Computed values

| Crystal | Case | Theory | Remark | Result |
|---|---|---|---|---|
| anatase TiO2 with 1 Al for Ti and 1 V for Ti in 16 formula units | lowest arrangement found, stress-free, space group Pm | r²SCAN+rVV10 | not checked against measurements | O contribution to the valence band maximum 0.96; V weight at the conduction band minimum (CBM) 0.73; O weight at the conduction band minimum (CBM) 0.15; Ti weight at the conduction band minimum (CBM) 0.12 |
| SrTiO₃ in the perovskite structure with 1 Nd and 1 Al substituting for Sr and Ti, respectively, per 8 f.u. | stress-free P1 structure, one SQS configuration | r²SCAN+rVV10 | not checked against measurements; 4f levels left out | O contribution to the valence band maximum 0.97; Ti weight at the conduction band minimum (CBM) 0.94 |